At the r2SCAN level, tetragonal CuNi$_{4}$Pt$_{4}$ (space group I4/mmm) shows a quadrupole coupling size (Cu) of 8.45 MHz and a highest NQR line (Cu) of 4.22 MHz.

According to r2SCAN, trigonal dihafnium sulfide (space group P$\bar{3}$m1) has a quadrupole coupling size (S) of 0.913 MHz and a highest NQR line (S) of 0.456 MHz.